Within DFT (r2SCAN), LiLa2AgO2S2 (space group P-4m2) is found to have an effective hole mass parallel to the ab plane of 0.72 m₀ and a m_h* (∥ c) of 2.4 m₀.